Simulation summary

- Nb3Te (space group Pm-3n): DFT-r2SCAN ρ_calc 9.24 g/cm^3, formation energy with respect to competing phases 26 meV/atom, cohesive energy of the solid 5.60 eV per atom, electronic density of states at the Fermi level N(E_F) 0.50 per eV per atom
- NaBaH3 (space group Pnma): DFT-r2SCAN net spin moment 0.0 μB/atom